Calculated properties

* hexagonal diamond Sn in P63/mmc, -1.5% biaxial strain in the (0001) plane, other dimensions held: vdW-DF2 density of electronic states g(E) within roughly 0.2 eV on either side of the Fermi level 0.111 states/eV per atom, strain energy per atom 4.340 meV atom⁻¹, mean in-plane stress σ∥ (positive = tensile) -1.152 GPa